Simulation summary

Compound, Space group, Method, Static dielectric constant
rhodium fluoride RhF4, Fdd2, PBEsol+U, 5.0
Fe2GeO5, P-1, r2SCAN+U and HSE06, 14.2